- initially bare hexagonal La2O3(0001), after adsorbing 7.5 HCl per nm², 1.20 nm² cell: RPBE//r2SCAN+rVV10 (remark: a rebuilt layer, which a real surface needn't reach) change in the vacuum level from the unmodified surface, with potentials aligned deep in the slab 0.80 eV
- GaN(10-10), with one F on each top Ga and one H on each top N, after adsorbing 1.0 HF per nm², 0.99 nm² cell: RPBE//r2SCAN+rVV10 change in the vacuum level from the unmodified surface, with potentials aligned deep in the slab 0.07 eV
- initially bare rutile GeO2(110), after replacing 0.9 O per nm² by S, 1.07 nm² slab cell: r2SCAN+rVV10 (remark: sensitive to the slab's thickness) change in the vacuum level from the unmodified surface, with potentials aligned deep in the slab 0.00 eV
- diamond(111), with one H on each top C atom, after adsorbing 2.3 H per nm², 0.88 nm² slab cell: RPBE//r2SCAN+rVV10 (remark: a rebuilt layer, which a real surface needn't reach; r2SCAN+rVV10 missed its lab check on level shifts) change in the vacuum level from the unmodified surface, with potentials aligned deep in the slab -0.09 eV